Calculated properties

| Crystal | Space group | Case | Functional | Remark | Result |
|---|---|---|---|---|---|
| silicon | - | Zn(Si)–Bi(Si) center, charge 0, spin 1/2, about Cs symmetry, nucleus: Si with 4 Si at 2.36 Å, 3.75 Å from the atom with the most spin, mean of 2 alike | DD-PBE0 on HSE06 geometries | probably depends on the cell's size | integrated spin magnetization in the atom's Voronoi volume 0.026 electrons |
| monoclinic hafnia | - | Zr(Hf)–Lu(Hf) center, charge +1, spin 1, about C1 symmetry, nucleus: Hf with 7 O at 2.04 to 2.20 Å, 2.11 Å from the atom with the most spin | DD-PBE0 on HSE06 geometries | - | integrated spin magnetization in the atom's Voronoi volume -0.017 electrons |
| 4H-silicon carbide | - | Mg(Si)–Mg(Si) center, 4H polytype, charge +1, spin 5/2, on the hexagonal site of Si and the quasi-cubic site of Si, about Cs symmetry, nucleus: C with 2 Si at 1.81 to 1.82 Å and 2 Mg at 2.06 to 2.08 Å, with the most spin | r²SCAN on HSE06 geometries | - | integrated spin magnetization in the atom's Voronoi volume 0.665 electrons |
| α-quartz SiO2 | P3221 | Re on Si's site, charge 0, spin 1/2, about C2 symmetry, nucleus: Si with 4 O at 1.61 to 1.62 Å, 3.11 Å from the atom with the most spin, mean of 2 alike | PBEsol on HSE06 geometries | - | integrated spin magnetization in the atom's Voronoi volume 0.007 electrons |
| germanium | - | Co(Ge) center, at the measured lattice, charge -1, spin 1, about C3v symmetry, nucleus: Ge with 4 Ge at 2.44 to 2.46 Å, 3.98 Å from the atom with the most spin, mean of 6 alike | hybrid DFT (HSE06) | sensitive to the k-mesh | integrated spin magnetization in the atom's Voronoi volume 0.013 electrons; integrated s spin density inside the atomic PAW sphere 0.003 electrons; Np↑ − Np↓ in the atom's PAW sphere 0.003 electrons; d-projected spin magnetization within the atom's PAW sphere 0.001 electrons |
| HZO | Pc, no. 7 | H(i)–W(Hf) center, polar orthorhombic phase, Hf and Zr in alternate (001) planes, charge -1, spin 1, about C1 symmetry, nucleus: Hf with 7 O at 2.04 to 2.28 Å, 3.34 Å from the atom with the most spin | r²SCAN on HSE06 geometries | - | integrated spin magnetization in the atom's Voronoi volume 0.008 electrons |
| cubic yttria | Ia-3, no. 206 | O(i)–O(i) center, charge -1, spin 1/2, about C1 symmetry, nucleus: Y with 7 O at 2.23 to 2.37 Å, 2.26 Å from the atom with the most spin | PBEsol on HSE06 geometries | this charge is never the stable one | integrated spin magnetization in the atom's Voronoi volume -0.005 electrons |
| tetragonal rutile stannic oxide | - | V(O)–Zn(Sn) center, charge +1, spin 1/2, about Cs symmetry, nucleus: Sn with 6 O at 2.01 to 2.08 Å, 4.72 Å from the atom with the most spin | DD-PBE0 on HSE06 geometries | - | integrated spin magnetization in the atom's Voronoi volume 0.000 electrons |
| zircon-type hafnium orthosilicate | - | Ti(Hf)–N(O) center, charge 0, spin 1/2, about Cs symmetry, nucleus: Si with 3 O at 1.62 to 1.63 Å and 1 N at 1.73 Å, 1.73 Å from the atom with the most spin | r²SCAN on HSE06 geometries | - | integrated spin magnetization in the atom's Voronoi volume 0.011 electrons |
| hexagonal lanthana | P-3m1, no. 164 | H(i)–N(O) center, charge -1, spin 1/2, on the O site with 6 La at a mean 2.73 Å, about C3v symmetry, nucleus: La with 7 O at 2.36 to 2.82 Å, 4.23 Å from the atom with the most spin, mean of 3 alike | r²SCAN on HSE06 geometries | this charge is never the stable one | integrated spin magnetization in the atom's Voronoi volume 0.043 electrons |